Computed values

- Pd8As2P (C2/m, monoclinic): DFT (r2SCAN) shortest nearest-neighbor distance 2.392 Å
- Ca2PtAu (P21/m): DFT (r2SCAN) shortest nearest-neighbor distance 2.815 Å
- Zr2Sc6O (C2/m, monoclinic): DFT (r2SCAN) shortest nearest-neighbor distance 2.186 Å
- Ti6CN2O3 (C2/m, monoclinic): DFT (r2SCAN) shortest nearest-neighbor distance 2.059 Å
- In2Ti3Se6 (C2/m, monoclinic): DFT (r2SCAN) shortest nearest-neighbor distance 2.575 Å
- In2ScYN4 (P21/m, monoclinic): hybrid DFT (HSE06) shortest nearest-neighbor distance 2.238 Å
- PtZr2Ge2 (C2/m, monoclinic): DFT (r2SCAN) shortest nearest-neighbor distance 2.457 Å
- Ni2PtF8 (C2/m): hybrid DFT (HSE06) (remark: not the ground state) shortest nearest-neighbor distance 1.929 Å
- NbAl2KO6 (C2/c, monoclinic): DFT (PBEsol) shortest nearest-neighbor distance 1.803 Å
- AuCsTe2Se (C2/c, monoclinic): hybrid DFT (HSE06) shortest nearest-neighbor distance 2.593 Å
- Hg4BeTe5 (Cm, monoclinic): hybrid DFT (HSE06) shortest nearest-neighbor distance 2.441 Å
- VInO4-V: DFT (r2SCAN) shortest nearest-neighbor distance 1.743 Å
- NbTaTi3 (C2/m, monoclinic): DFT (r2SCAN) shortest nearest-neighbor distance 2.757 Å
- CuGe2P3 (Cc, monoclinic): DFT (r2SCAN) shortest nearest-neighbor distance 2.250 Å
- Mo2V5 (C2/m, monoclinic): DFT (r2SCAN) shortest nearest-neighbor distance 2.554 Å
- RuSc2GeSi (C2/m, monoclinic): DFT (r2SCAN) shortest nearest-neighbor distance 2.334 Å
- Sn3AsTe2 (C2/m, monoclinic): DFT (PBEsol) shortest nearest-neighbor distance 2.863 Å
- ordered K0.4Li0.6Br (C2/m, monoclinic): hybrid DFT (HSE06) shortest nearest-neighbor distance 2.499 Å
- Bi2La4AsN2 (C2/m, monoclinic): DFT (r2SCAN) shortest nearest-neighbor distance 2.254 Å
- Zn6AuPt2 (C2/m, monoclinic): DFT (r2SCAN) shortest nearest-neighbor distance 2.646 Å
- MnPt6Ni5 (P2/m): DFT (PBEsol) shortest nearest-neighbor distance 2.597 Å
- PdZrGe (P21/m, monoclinic): DFT (r2SCAN) shortest nearest-neighbor distance 2.520 Å
- Al6WNb (C2/m, monoclinic): DFT (r2SCAN) shortest nearest-neighbor distance 2.667 Å
- Rb2AgCl7 (C2/m): hybrid DFT (HSE06) shortest nearest-neighbor distance 2.281 Å